Computed values

At the r²SCAN+U level, Bi<sub>3</sub>V<sub>16</sub>O<sub>32</sub> (P1) shows a calculated band gap of 0.24 eV.
At the r²SCAN level, Rb<sub>4</sub>LiInSn<sub>3</sub> (Cc) shows a volume of 40.5 Å^3/atom.
At the r²SCAN+rVV10 level, alpha-SnS (Pnma) shows an energy per unit area required to peel a layer from the bulk of 31.4 meV/Å^2, a monolayer ionization potential of 4.95 eV, a total magnetic moment per area of an isolated single layer of 0 μB per nm², a calculated difference between the minimum direct gap and the fundamental band gap of the freestanding monolayer of 0.07 eV and a calculated band gap increase from bulk to freestanding monolayer of 0.89 eV.
According to PBEsol, Ti<sub>4</sub>CoC<sub>4</sub> (P4/nmm) has a crystal density of 5.46 g/cm^3, an E<sub>hull</sub> (compound itself excluded from the hull) of 42 meV per atom and a total density of states (TDOS) at E<sub>F</sub> of 0.34 per eV per atom.
According to r²SCAN+DMFT at 600 K with a fixed double counting, YMnC (P4<sub>2</sub>/nnm) (double counting: fixed, bands: r2scan, kelvin: 600) has a magnetic-ion contribution to the states at the poorer edge of the DMFT gap (0 if there is no gap or a wide band sets it) of 0.00 %.
According to r²SCAN, InAlSe<sub>2</sub>S (Cc) has a crystal density of 4.14 g/cm^3, an E<sub>hull</sub> (compound itself excluded from the hull) of 36 meV per atom and an E<sub>coh</sub> of 3.70 eV/atom.
At the r²SCAN level, the Co<sub>9</sub>B(010) surface (Cmcm) shows a γ<sub>surf</sub> of 2.21 J/m2.
At the r²SCAN level, NaFeB2O6 (C2/c) shows an E<sub>f</sub> of -1.95 eV/atom.
In experiments on CrVF5 (C2/c), the saturation moment per atom is 0.123 μB. At the r²SCAN+U level, CrVF<sub>5</sub> (C2/c) shows a maximum local moment m<sub>max</sub> of 3.06 μ_B, a spontaneous magnetization of 0.00 T and a ferromagnetic stabilization energy relative to the lowest competing magnetic order of -1 meV per magnetic atom.
According to PBEsol, Co<sub>5</sub>AlSi<sub>2</sub> (Immm) has a volume of 10.6 Å^3/atom.
At the r²SCAN level, VNiC (Pmma) shows a crystal density of 7.08 g/cm^3, an E<sub>hull</sub> (compound itself excluded from the hull) of 69 meV per atom, an E<sub>coh</sub> of 5.98 eV/atom and a total density of states (TDOS) at E<sub>F</sub> of 0.84 per eV per atom.
According to r²SCAN, Mn2Ni3Ge2 (P-4m2) has an E<sub>f</sub> of -0.29 eV/atom.
According to r²SCAN, Cu2RuO6 (P42/mnm) has a net spin moment of 0.00 μB/atom.
According to r²SCAN+U, Li<sub>4</sub>Ni<sub>2</sub>Fe<sub>3</sub>CrO<sub>10</sub> (P-1) has a rigidity modulus of 97 GPa and a Young's modulus of 240 GPa.
According to HSE06, Mo<sub>2</sub>O<sub>5</sub> (C2/c) has a mean altermagnetic spin-splitting energy calculated with the HSE06 hybrid functional of 0.291 eV.
According to r²SCAN+rVV10, HfO(C<sub>2</sub>O<sub>4</sub>) (Pnna) has a crystal density of 4.98 g/cm^3, an E<sub>hull</sub> (compound itself excluded from the hull) of 115 meV per atom and an E<sub>coh</sub> of 6.66 eV/atom.
At the r²SCAN level, Sc<sub>5</sub>C<sub>2</sub> (R-3m) (remark: the magnetic order is undecided) shows a maximum local moment m<sub>max</sub> of 0.48 μ_B, a spontaneous magnetization of 0.00 T, an abs(P(E<sub>F</sub>)) of 0.00 % and a ferromagnetic stabilization energy relative to the lowest competing magnetic order of -1 meV per magnetic atom.
According to PBEsol, the wolframite-type InVO<sub>4</sub>(010) surface (P2/c) has a γ<sub>surf</sub> of 0.60 J/m2.
At the r²SCAN level, Cr5B (Pmmn) shows a volume of 11.3 Å^3/atom.
At the r²SCAN+U level, the HgNi<sub>6</sub>O<sub>7</sub>(01-15) surface (P-3m1) (remark: may be polar) shows a γ<sub>surf</sub> of 1.09 J/m2.
According to r²SCAN, ordered K<sub>0.5</sub>Li<sub>0.5</sub>O (P2<sub>1</sub>/m) has a bulk modulus of 46 GPa.
At the r²SCAN level, Ni<sub>6</sub>AlSi (Fm-3m) shows a rigidity modulus of 108 GPa and a Young's modulus of 279 GPa.
According to r²SCAN, the (11-20) surface of ZnGaAsPo (R3m) has a γ<sub>surf</sub> of 0.34 J/m2.
According to r²SCAN+rVV10, PbIn<sub>2</sub>Se<sub>4</sub> (Pnma) has a calculated band gap of 1.27 eV.